First-principles data

We ran HSE06 hybrid DFT on a P vacancy with added F near the interface of pseudomorphic In0.5Ga0.5As on InP(001) (2.3 Å into the InP from interface 1) (remark: one site in one model; shallow levels aren't counted; includes a wider rearrangement of the stack) and found that its stable charge with the Fermi level at the VBM of In0.5Ga0.5As is 2 e and its stable charge with the Fermi level at the CBM of In0.5Ga0.5As is 0.00 e.
When near-interface V_Ge in a SiO2/Si0.75Ge0.25(110) stack (Si0.75Ge0.25 strained to the Si lattice) (2.6 Å into the Si0.75Ge0.25 from interface 2, at a site bonded to 4 Si, Fermi level at the VBM of Si0.75Ge0.25, against Ge) is calculated with HISS (remark: one site in one model; not checked against measurements), the formation energy (charge -1) is 4.85 eV and the formation energy (charge -2) is 6.09 eV.
We ran r2SCAN+rVV10//rev-vdW-DF2 on the reaction Hf(NH3)F3* → HfF3* + NH3* on Hf/N-terminated HfN(100) (remark: this method puts whole depositions too far uphill) and found that its reaction energy (each species adsorbed separately) is -0.17 eV.
We ran optB88-vdW//rev-vdW-DF2 on the conversion of adsorbed CH3CH and adsorbed oxygen into adsorbed CH2CH and adsorbed OH on Ir(100) (remark: the same calculation in rev-vdW-DF2 missed its lab check) and found that its activation barrier from the separately adsorbed reactants is 0.89 eV.
We ran HSE06//r2SCAN+rVV10 on Ge(111):H, one H on each top Ge atom, after substituting F for 4.8 H per nm² (in-plane supercell area: 1.25 nm2) (remark: r2SCAN+rVV10 missed its lab check on level shifts) and found that its shift of the vacuum level from the unmodified surface (against the potential deep in the slab) is 1.95 eV.
We ran PBEsol ΔSCF on r2SCAN+rVV10 geometries on an N atom (in C6H18N3Ti; bonded to 2 C and Ti; one of 2 alike) of the adsorbed product of the step O-H* + Ti(NMe2)4 → O-Ti(NMe2)3* + HNMe2 on hydroxylated (010) surface of β-Ga2O3 with OH densities of 5.8 nm⁻² (terminal) and 5.8 nm⁻² (bridging) (surface coverage 0.73 nm⁻²) (remark: its lab check passed, but had no case like this; the product may have lower forms) and found that its core-level N 1s binding energy (from the vacuum level of the adsorbate-free surface, calibrated to one measured line) is 402.81 eV.
When a vacuum-separated Hf0.5Zr0.5O2 (100) slab containing 6 cation planes and constructed from the antipolar orthorhombic structure (space group Pbca) (hkl relative to a 10.0 Å × 5.2 Å × 5.1 Å cell, alternating Hf and Zr cation planes, each surface covered with 1 H2O per 27 Å² cell) is calculated with r2SCAN+rVV10 (remark: not checked against measurements; the bare film is only metastable; sensitive to the arrangement of H), the change in ionisation energy from the bare film (from the bulk band edge, mean of both faces) is -0.87 eV.
When the complex formed by substitutional aluminum on the lanthanum site and a native oxygen interstitial in hexagonal La2O3 (charge +1, spin 1/2, about C1 symmetry, nucleus: O with 1 O at 1.34 Å and 3 La at 2.57 to 3.18 Å, part of the defect and with the most spin) is calculated with r2SCAN on HSE06 geometries (remark: in a test radical the isotropic part was over 25% off the all-electron value), the isotropic ¹⁷O hyperfine coupling a is -74.9 MHz and the axial ¹⁷O hyperfine coupling b (A∥ = a + 2b) is -91.8 MHz.
When a freestanding anatase-phase (I41/amd) TiO2 nanosheet with (101) faces and 6 cation layers (2×1 cell, bare, 1 Y_Ti + 1 H_i per 39 Å² cell, dopants in the second cation layer) is calculated with one-shot HSE06 on r2SCAN+rVV10 orbitals and geometries (remark: not checked against measurements; one-shot gaps come out too wide in this compound; the k-mesh can miss a band edge), the electron affinity (face near the dopants) is 3.99 eV, the electron affinity (far face) is 4.22 eV and the calculated band gap (counting any surface states) is 4.16 eV.
When a Zn atom (bonded to 4 O; 2.48 Å from the defect) at an O vacancy (charge +2; the missing O was bonded to 1 In and 3 Zn; nearest metals Zn at 2.3 Å, Zn at 2.3 Å, Zn at 2.5 Å, In at 2.5 Å and Zn at 3.1 Å) in amorphous In-Zn oxide (In:Zn = 1:3) is calculated with r2SCAN meta-GGA (remark: not checked against measurements; a learned potential made the glass; includes a lasting rearrangement of the glass; without the cell's charged background, about 0.2 eV higher per unit of positive charge; with the core hole its sign may differ), the initial-state Zn 1s binding-energy shift (relative to its element's mean in the defect-free film) is 0.34 eV and the initial-state Zn 1s binding-energy shift (relative to the same atom without the defect) is 0.36 eV.
We ran harmonic transition-state theory on RPBE//rev-vdW-DF2 on the reaction CH3CH(CH3)CH3* → CH3CH(CH2)CH3* + H* on Al/Cu-terminated θ-CuAl2(101) and found that its log10 of the backward rate constant in s⁻¹ (300 °C, per site at unit coverages) is 0.9 and its log10 of the reaction probability per collision from the gas (300 °C) is -19.2.
When a Zn atom (bonded to 4 O at 1.89 to 2.06 Å) in amorphous In-Zn oxide (In:Zn = 1:5) (defect-free, quenched sample 3) is calculated with r2SCAN meta-GGA (remark: such values missed their lab check; a learned potential made the glass), the quadrupole coupling C_Q of ⁶⁷Zn is -21.1 MHz and the field-gradient asymmetry η is 0.85.